Calculated properties

## Ag$_4$Al$_3$ (Immm, orthorhombic), (001) in-plane biaxial strain of +2%
HISS results
density of states within about 0.2 eV of the Fermi level: 0.229 states/eV per atom
energy relative to the unstrained cell: 5.335 meV/atom
mean in-plane stress, positive in tension: 2.456 GPa

## Mo$_3$Cu (Pm-3n, cubic), same cell size and shape as Mo$_3$Al
GGA-PBEsol results
remark: doubtful: the average over energy may be far from the value at the Fermi level itself, and can even change the other way
density of states within about 0.2 eV of the Fermi level: 0.813 states/eV per atom